Calculated properties

When Li₂TeSeO₆F₂ (Cm) is calculated with r2SCAN+D3(BJ), the largest normal-mode wavenumber at the simulation cell's Brillouin-zone center is 998.6 cm⁻¹ and the ΔH_mix relative to LiSeO₃F (C2/m) and LiTeO₃F (C2/m) is 3.513 meV per atom.

We ran MACE-MPA-0 (machine-learned potential) on CaCo₂SiPb (I4mm) and found that its enthalpy of formation is -0.21 eV atom⁻¹.